r2SCAN on HSE06 geometries gives an oxygen monovacancy (V_O) in theta-Al2O3 (charge +1, spin 1/2, on the O site with 3 Al at a mean 1.83 Å, about Cs symmetry, nucleus: O with 3 Al at 1.75 to 1.89 Å, 3.18 Å from the atom with the most spin, mean of 2 alike) (remark: this charge is never the stable one; in a test radical the isotropic part was over 25% off the all-electron value) an isotropic ¹⁷O hyperfine coupling a of -11.8 MHz and an axial ¹⁷O hyperfine coupling b (A∥ = a + 2b) of -2.71 MHz.
r2SCAN on HSE06 geometries gives an indium monovacancy (V_In) in bixbyite In2O3 (space group Ia-3) (charge -2, spin 1/2, on the In site with 6 O at a mean 2.19 Å, about C1 symmetry, nucleus: O with 3 In at 2.09 to 2.15 Å, 3.04 Å from the atom with the most spin) (remark: this charge is never the stable one; in a test radical the isotropic part was over 25% off the all-electron value) an isotropic ¹⁷O hyperfine coupling a of -19.4 MHz and an axial ¹⁷O hyperfine coupling b (A∥ = a + 2b) of -16.4 MHz.
PBEsol on HSE06 geometries gives the fluorine interstitial (F_i) in indium gallium zinc oxide (InGaZnO4) (space group P2/m) (Ga and Zn ordered in rows, charge 0, spin 1/2, about Cs symmetry, nucleus: O with 1 Ga at 1.90 Å and 2 Zn at 1.99 Å, 2.22 Å from the atom with the most spin) an isotropic ¹⁷O hyperfine coupling a of -42.6 MHz, an axial ¹⁷O hyperfine coupling b (A∥ = a + 2b) of -61.9 MHz, a quadrupole coupling eQVzz/h of ¹⁷O of -4.58 MHz and a net spin on the atom (in its Voronoi cell) of 0.386 electrons.
HSE06 predicts that a cobalt-for-hafnium substitution (Co_Hf) in baddeleyite-type HfO2 (charge +1, spin 1, about C1 symmetry, nucleus: O with 1 Co at 1.83 Å and 2 Hf at 2.11 to 2.16 Å, 1.83 Å from the atom with the most spin) (remark: a lower, rearranged state exists; the ground state is unsure) has an isotropic ¹⁷O hyperfine coupling a of -5.56 MHz, an axial ¹⁷O hyperfine coupling b (A∥ = a + 2b) of -8.04 MHz, a quadrupole coupling eQVzz/h of ¹⁷O of -6.92 MHz, a field-gradient asymmetry η of 0.38, a net spin on the atom (in its Voronoi cell) of 0.025 electrons and a net s spin on the atom (in its PAW sphere) of 0.001 electrons.
PBEsol on HSE06 geometries gives Si on Ga's site next to interstitial O in β-Ga2O3 (space group C2/m) (charge 0, spin 1/2, on the Ga site with 4 O at a mean 1.84 Å, about C1 symmetry, nucleus: O with 1 Si at 1.76 Å, 2 Ga at 1.92 to 2.02 Å and 1 O at 2.01 Å, 2.01 Å from the atom with the most spin) (remark: this charge is never the stable one) an isotropic ¹⁷O hyperfine coupling a of -44.4 MHz, an axial ¹⁷O hyperfine coupling b (A∥ = a + 2b) of -45.2 MHz and a net spin on the atom (in its Voronoi cell) of 0.263 electrons.
r2SCAN on HSE06 geometries predicts that a nitrogen-for-oxygen substitution complexed with a gallium-for-silicon substitution (N_O–Ga_Si) in α-quartz SiO2 (charge +1, spin 1/2, about C1 symmetry, nucleus: O with 1 Si at 1.60 Å and 1 Ga at 1.77 Å, 2.67 Å from the atom with the most spin) (remark: in a test radical the isotropic part was over 25% off the all-electron value) has an isotropic ¹⁷O hyperfine coupling a of -8.01 MHz and an axial ¹⁷O hyperfine coupling b (A∥ = a + 2b) of -2.13 MHz.
DD-PBE0 on HSE06 geometries gives the hydrogen interstitial complexed with a zinc monovacancy (H_i–V_Zn) in wurtzite ZnO (charge 0, spin 1/2, about C1 symmetry, nucleus: O with 4 Zn at 1.95 to 1.99 Å, 3.02 Å from the atom with the most spin) an isotropic ¹⁷O hyperfine coupling a of -3.80 MHz, an axial ¹⁷O hyperfine coupling b (A∥ = a + 2b) of -6.68 MHz, a quadrupole coupling eQVzz/h of ¹⁷O of -0.72 MHz and a net spin on the atom (in its Voronoi cell) of 0.036 electrons.
HSE06 gives a carbon-for-oxygen substitution (C_O) in monoclinic ZrO2 (space group P21/c) (charge +3, spin 1/2, on the O site with 3 Zr at a mean 2.09 Å, about C1 symmetry, nucleus: O with 4 Zr at 2.11 to 2.32 Å, 4.22 Å from the atom with the most spin) an isotropic ¹⁷O hyperfine coupling a of -6.78 MHz, an axial ¹⁷O hyperfine coupling b (A∥ = a + 2b) of -2.11 MHz, a quadrupole coupling eQVzz/h of ¹⁷O of 0.73 MHz, a field-gradient asymmetry η of 0.83, a net spin on the atom (in its Voronoi cell) of 0.014 electrons and a net s spin on the atom (in its PAW sphere) of 0.001 electrons.
PBEsol on HSE06 geometries predicts that a silicon–oxygen divacancy (V_Si–V_O) in hafnon (HfSiO4) (charge -3, spin 1/2, about Cs symmetry, nucleus: O with 1 Si at 1.60 Å and 2 Hf at 2.11 to 2.25 Å, 5.74 Å from the atom with the most spin) has an isotropic ¹⁷O hyperfine coupling a of -17.6 MHz, an axial ¹⁷O hyperfine coupling b (A∥ = a + 2b) of -1.17 MHz, a quadrupole coupling eQVzz/h of ¹⁷O of -2.52 MHz and a net spin on the atom (in its Voronoi cell) of 0.009 electrons.
DD-PBE0 on HSE06 geometries gives a germanium monovacancy complexed with a fluorine-for-oxygen substitution (V_Ge–F_O) in rutile GeO2 (charge -2, spin 1/2, about Cs symmetry, nucleus: O with 3 Ge at 1.87 to 1.92 Å, 2.65 Å from the atom with the most spin, mean of 2 alike) an isotropic ¹⁷O hyperfine coupling a of -3.95 MHz, an axial ¹⁷O hyperfine coupling b (A∥ = a + 2b) of -3.65 MHz, a quadrupole coupling eQVzz/h of ¹⁷O of 7.63 MHz and a net spin on the atom (in its Voronoi cell) of 0.017 electrons.
PBEsol on HSE06 geometries predicts that a titanium monovacancy (V_Ti) in anatase (TiO2) (charge -1, spin 1/2, about Cs symmetry, nucleus: O with 1 O at 1.31 Å and 1 Ti at 2.04 Å, part of the defect and with the most spin) (remark: this charge is never the stable one; the state is in doubt) has an isotropic ¹⁷O hyperfine coupling a of -16.1 MHz, an axial ¹⁷O hyperfine coupling b (A∥ = a + 2b) of -87.8 MHz and a net spin on the atom (in its Voronoi cell) of 0.519 electrons.
DD-PBE0 on HSE06 geometries predicts that B on Si's site next to a vacancy of O in Si2N2O (space group Cmc21) (charge 0, spin 1/2, about C1 symmetry, nucleus: O with 2 Si at 1.62 Å, 3.78 Å from the atom with the most spin) has an isotropic ¹⁷O hyperfine coupling a of -5.04 MHz, an axial ¹⁷O hyperfine coupling b (A∥ = a + 2b) of -0.45 MHz, a quadrupole coupling eQVzz/h of ¹⁷O of -5.38 MHz and a net spin on the atom (in its Voronoi cell) of 0.003 electrons.
HSE06 predicts that an oxygen monovacancy complexed with an aluminum-for-hafnium substitution (V_O–Al_Hf) in ordered Hf0.5Zr0.5O2 (space group Pc) (polar orthorhombic phase, Hf and Zr in alternate (001) planes, charge 0, spin 1/2, on the O site with 2 Hf and 2 Zr at a mean 2.19 Å, about C1 symmetry, nucleus: O with 1 Al at 2.01 Å, 2 Zr at 2.19 to 2.46 Å and 1 Hf at 2.21 Å, 2.21 Å from the atom with the most spin) has an isotropic ¹⁷O hyperfine coupling a of -8.12 MHz, an axial ¹⁷O hyperfine coupling b (A∥ = a + 2b) of -2.14 MHz, a quadrupole coupling eQVzz/h of ¹⁷O of -1.25 MHz, a field-gradient asymmetry η of 0.16, a net spin on the atom (in its Voronoi cell) of 0.035 electrons and a net s spin on the atom (in its PAW sphere) of 0.001 electrons.